Calculated properties

PBEsol+D3(BJ) gives Ca2ZnO3 (P-3m1) an elastic constant C13 of 90.87 GPa, an elastic constant C33 of 247.8 GPa, an elastic constant C44 of 79.20 GPa, a Poisson's ratio (Hill average) of 0.292, a longitudinal speed of sound in a polycrystal of 7.310 km/s and a transverse speed of sound in a polycrystal of 3.961 km/s.
DFT-HSE06 gives barium bismuth tantalate (No. 139) an onset of strong absorption (10 per μm) of 4.897 eV, a reflectance at 589 nm of 15.75 %, a refractive index at 589 nm of 2.316, an extinction coefficient at 589 nm of 0.000, a refractive index at 193 nm of 2.883 and an extinction coefficient at 193 nm of 1.405.
DFT-HSE06 gives CdAl4Sb4S (R3m) a formation energy of -0.39 eV/atom.
DFT-HSE06 gives LiZnBN2 (I-4m2) a volume of 12.1 Å³/atom.
DD-r2SCANH+SOC gives CGa4I6O (No. 160) (at 1 GPa) a theoretical smallest direct gap of 2.576 eV.
MACE-MPA-0 (machine-learned potential) gives PbMg2S3 (No. 156) (remark: without LO-TO splitting) a highest zone-center phonon of 333 cm-1.
DFT-r2SCAN gives RhMn3Ag2 (No. 38) (remark: not the ground state) a magnetic moment of 2.17 μB/atom.
PET-OMat-S (machine-learned potential) gives ordered Cs0.5K2.5P (No. 156) a volume of 38.2 Å³/atom.
PET-MAD-S 1.6 (machine-learned potential) predicts that Pt2ZnAl2 (No. 164) (at 8 GPa) has a volume of 15.2 Å³/atom.
DFT-PBEsol gives PbSnO2Br2 (No. 99) (remark: doubtful: it includes the strain energy of another functional's geometry) a formation energy of -1.00 eV/atom.
DFT-HSE06 gives SrLi2Au2Al2 (No. 166) (on the lattice of SrMg2Au2Al2) a theoretical band gap of 0.00 eV.
DFT-PBEsol gives InSc4N5 (I4/m) an elastic constant C13 of 120.4 GPa, an elastic constant C33 of 377.4 GPa, an elastic constant C44 of 153.9 GPa, a Poisson's ratio (Hill average) of 0.219, a longitudinal speed of sound in a polycrystal of 8.639 km/s and a transverse speed of sound in a polycrystal of 5.181 km/s.
B1WC gives TiMo2S8 (No. 164) (at 2 GPa) a theoretical band gap of 0.68 eV.
r2SCAN0 gives Sn2BiSbS5 (No. 36) (on the lattice of Sn2BiSbSe5) a theoretical smallest direct gap of 1.837 eV.
DFT-PBEsol predicts that Na2MnS2 (No. 72) (on the lattice of Na2CoS2) has a mean distance to the nearest neighbour of 2.490 Å and a mean distance from the Mn site to its 4 nearest neighbours of 2.345 Å.
DFT-PBEsol predicts that K2AgAsSeS3 (No. 8) (remark: doubtful) has an electron effective mass of 0.33 m_e.
DFT-HSE06 gives thortveitite-type indium germanate (-3.6% biaxial strain in the (100) plane) a theoretical band gap of 4.01 eV. In experiments on unstrained In2Ge2O7 (C2/m), the band gap is 4.43 eV.
DFT-PBEsol gives Sr4Ag4AsPBi2 (P3m1) a volume of 26.3 Å³/atom.
BEEF-vdW gives InBiS2 (No. 13) a density of states within about 0.2 eV of the Fermi level of 0.161 states/eV per atom.
DFT-r2SCAN predicts that high-temperature hexagonal barium aluminate (+2.4% biaxial strain in the (0001) plane) has an energy relative to the unstrained cell of 9.352 meV/atom and a mean in-plane stress, positive in tension of 4.351 GPa.
HSE06+D3(BJ) gives HfZr2SnTe8 (No. 10) a density of states within about 0.4 eV of the Fermi level of 0.214 states/eV per atom.
DFT-HSE06 predicts that MgCuSSe (R3m) has a density of states within about 0.2 eV of the Fermi level of 0.469 states/eV per atom.
SOGGA11 gives CoWSb2 (No. 194) a volume of 19.1 Å³/atom.
r2SCAN+D3(BJ) gives Sn3Pt2Se10 (No. 164) (+2% biaxial strain in the (0001) plane) a volume of 24.3 Å³/atom.
MACE-MPA-0 (machine-learned potential) predicts that Sm-type lithium metal has a bulk modulus of 14 GPa. As measured, Li (phase not stated) has a bulk modulus of 12 GPa (single crystal, 195 K, single-crystal elastic constants).
DFT (LDA) predicts that KBa2O6I (No. 148) (remark: doubtful: the cell's symmetry or starting geometry may have kept it from a lower structure) has a theoretical band gap of 3.01 eV.
B3PW91 gives C14H10N2 (No. 14) (at 2 GPa) a theoretical band gap of 3.66 eV.
LAK gives gamma-lead tetragermanate (remark: doubtful) an electron effective mass of 1.96 m_e.
DFT-PBEsol gives TiCuAgF8 (P3m1) (at 4 GPa) a spin polarisation near the Fermi level of -19.43 %.
DFT-PBEsol gives FeB2 (R-3m) a density of states within about 0.2 eV of the Fermi level of 0.583 states/eV per atom.
PET-OMat-S (machine-learned potential) predicts that Ti5Co2 (No. 15) has a formation energy of -0.19 eV/atom.
rVV10 predicts that C22H10Cl4N2 (P-1) (at 3 GPa) has an electron effective mass of 1.28 m_e.